| Crystal | Space group | Method | Calculated band gap [eV] |
|---|---|---|---|
| Nb3I7Cl | P3m1 | hybrid DFT (HSE06) | 0.99 |
| spinel LiInCr<sub>4</sub>O<sub>8</sub> | - | hybrid DFT (HSE06) | 4.11 |
| Sr<sub>3</sub>Pd<sub>4</sub>Sn<sub>4</sub> | Immm | DFT (r2SCAN) | 0.00 |
| KIn<sub>3</sub> | Cmcm | hybrid DFT (HSE06) | 0.00 |
| LuScO3 | P63cm | GW (G₀W₀@r2SCAN) | 5.63 |
| MgIrSn | Pnma | DFT (r2SCAN) | 0.00 |
| Sr<sub>3</sub>As<sub>2</sub>F | C2/c | hybrid DFT (HSE06) | 1.56 |
| Rh<sub>2</sub>FeSi | Cmcm | hybrid DFT (HSE06) | 0.00 |
| TlNiSbCl6 | P312 | r2SCAN+U+rVV10 | 2.31 |
| C<sub>32</sub>H<sub>28</sub>Cu<sub>2</sub>N<sub>4</sub>O<sub>12</sub> | P-1 | hybrid DFT (HSE06) | 3.99 |
| KCdP<sub>3</sub>O<sub>9</sub> | P-6c2 | DFT (r2SCAN) | 5.06 |
| Tl2Ag(CO3)2 | C2/m | DFT (r2SCAN) | 0.41 |